Formula, Symmetry, Case, Functional, Remark, Result
iridium (Ir), "Fm-3m, no. 225", "Al_Ir–F_Ir pair (with F off-center), periodic simulation cell of 108 sites", r²SCAN, -, Al-F distance (in the most stable configuration found) 1.81 Å
(101) surface of α-cristobalite SiO2 with a single-silanol density of 4.9 nm⁻², -, "O atom (in C2H6GaO3; bonded to C and O) of the adsorbed product of the step O-GaMe2* + O3 → O-GaMe(OOOMe)* (earlier: GaMe3 binds at O-H and loses Me as CH4), adsorption density 0.61 nm⁻²", HSE06 ΔSCF on r2SCAN+rVV10 geometries, not checked against measurements; the product may have lower forms, core-level O 1s binding-energy shift (relative to O bonded to O in gaseous O3) -2.68 eV
α-quartz GeO2, P3121, "Y on Ge's site, charge +1, spin 1, about C1 symmetry", PBEsol on HSE06 geometries, "a lower, rearranged state exists; the ground state is unsure", net spin on all the Ge atoms -0.01 electrons; net spin on all the O atoms 2.02 electrons; net spin on all the Y atoms -0.01 electrons
non-crystalline Ga-Zn oxide of metal composition Ga:Zn = 1:1, -, "Ga atom (with a share of the trapped electrons; neighbours O at 1.86 and 1.94 Å; H at 1.59 Å; nearest metal Zn at 2.39 Å; 1.39 Å from the defect) at an O vacancy with one H 2.4 Å away (charge -1; as H on metal; the missing O was bonded to 1 Ga and 2 Zn; the metals nearest to the vacant site are Ga at 1.4 Å, Zn at 1.6 Å, Zn at 1.7 Å, Ga at 3.3 Å and Ga at 3.4 Å)", r²SCAN, such values missed their lab check; a learned potential made the glass; metals trap two of the electrons, quadrupole coupling C_Q of ⁷¹Ga 20.4 MHz; field-gradient asymmetry η 0.67
"In-Ga-Zn oxide (amorphous, 1:1:4 metal atomic ratio)", -, "O atom (bonded to 2 In and 2 Zn; 3.00 Å from the defect) at interstitial H (charge -1; as H on metal; nearest metals Zn at 1.7 Å, In at 2.0 Å, Zn at 2.8 Å, In at 3.3 Å and Zn at 3.4 Å)", HSE06 on r2SCAN geometries, such values missed their lab check; a learned potential made the glass; usually not the lowest form at this charge, quadrupole coupling C_Q of ¹⁷O 3.46 MHz
amorphous In-Zn oxide (In:Zn = 1:2), -, "In atom (bonded to 5 O at 2.06 to 2.29 Å), defect-free, quenched sample 4", LAK on r2SCAN geometries, "such values missed their lab check, which had only other elements; a learned potential made the glass", quadrupole coupling C_Q of ¹¹⁵In -73 MHz
clean monoclinic HfO2(-111) surface, -, "Cl atom (bonded to Mo; 4.0 Å above the adsorbate-free surface's top heavy atom) of intact adsorbed MoOCl4, adsorption density 0.76 nm⁻²", r2SCAN on r2SCAN+rVV10 geometries, -, Bader charge of Cl (ground state) -0.43 e
monoclinic ZrO2, P21/c, "Ga on Zr's site, net spin 1 μB at charge 0 and 0 μB at charge -1", DD-r2SCAN, the same atoms are lower as another defect; such values missed their lab check, vertical emission energy if radiative (electron capture at charge 0) 3.28 eV